First-principles data

| Compound | Symmetry | System | Method | Remark | Calculated band gap E$_{g}$ [eV] | lab value |
|---|---|---|---|---|---|---|
| Cu3 O3 S1 Sr1 | #6 | - | PBEsol+DMFT | - | 0.0 | - |
| Al1 Hf2 Si2 | #12 | - | DFT-PBEsol | - | 0.0 | - |
| Al3 Co4 Sn1 | #123 | - | DFT-HSE06 | - | 0.0 | - |
| Al1 Cu1 Ru1 | #107 | - | optB86b-vdW | - | 0.0 | - |
| Cd2 N2 Sr1 | #164 | - | DFT-HSE06 | - | 0.5 | - |
| As7 B1 Ga6 | #160 | - | optB86b-vdW | - | 0.0 | - |
| Al1 As1 In2 P2 | #8 | at 0.5 GPa | LAK | - | 1.8 | - |
| Ag1 Ba2 C1 Co1 | #123 | at 6 GPa | DFT-HSE06 | - | 0.0 | - |
| Mn1 Mo2 Ti3 | #166 | on the lattice of Ta2Ti3Mn | r2SCAN+rVV10 | - | 0.0 | - |
| C2 Ge2 Mn3 V1 | #156 | - | AM05 | - | 0.0 | - |
| Au1 Co1 O2 | #166 | - | DFT-r2SCAN | - | 0.5 | - |
| Pt2 W1 | #63 | - | DFT-PBEsol | - | 0.0 | - |
| Pd3 Ti2 | #12 | - | DFT-HSE06 | doubtful: it relaxed to a cell whose proportions differ from the given one's by over 8% | 0.0 | - |
| Nb2 Si2 W1 | #127 | - | DFT-HSE06 | - | 0.0 | - |
| In2BiSbSe4Te2 | Cm | - | GW (G₀W₀@r2SCAN) | - | 0.5 | - |
| IrB$_{2}$ (iridium diboride) | #59 | - | DFT-HSE06 | - | 0.0 | - |
| Cu1 Ni1 Rh1 Si1 | #216 | - | AM05 | - | 0.0 | - |
| ordered Cd$_{0.25}$Hg$_{0.5}$Zn$_{0.25}$S | #156 | on the lattice of MgHg2ZnS4 | CAM-B3LYP | - | 3.9 | - |
| rhombohedral selenium | #148 | at 2 GPa | HSE06+D3 | - | 2.0 | Se (rhombohedral (Se6 rings), R-3) at ambient pressure: band gap = 1.9 eV |
| In1 Ti3 | #123 | - | DFT-HSE06 | - | 0.0 | - |
| sphalerite-type cadmium selenide | - | - | DFT-HSE06 | - | 1.5 | band gap = 1.7 eV (zincblende, 300 K) |
| Mg2 Pb1 Se1 Te3 Zn1 | #38 | - | DFT-HSE06 | - | 0.5 | - |
| Cd2ZnO3 | Cc | at 2.5 GPa | DFT-r2SCAN | - | 0.2 | - |
| ilmenite-type ZnMnO$_{3}$ | - | - | GAM | - | 1.1 | - |
| Co1 Hf1 Ru1 Zn1 | #216 | on the lattice of HfRuCoAl | DFT-HSE06 | - | 0.0 | - |
| Au3 F5 H1 Li3 | #8 | - | DFT-HSE06 | - | 1.9 | - |
| Pb3 S5 Se1 Sn3 | #8 | +1.5% biaxial strain in the (100) plane, other dimensions held | r2SCANh | - | 1.2 | - |
| Al1 C1 Sn1 Y2 | #123 | - | DFT-r2SCAN | - | 0.0 | - |
| Cl5 O1 Rb2 W1 | #107 | +1.5% uniaxial strain along [001] | AM05 | - | 0.0 | - |
| ordered AgIn$_{0.5}$Ga$_{0.5}$O$_{2}$ | #187 | - | PBEsol+D3(BJ) | - | 0.4 | - |
| V1 W1 | #227 | +1.5% biaxial strain in the (111) plane | DFT-HSE06 | - | 0.0 | - |
| RbKZnO2 | I4mm | - | B3PW91 | - | 3.8 | - |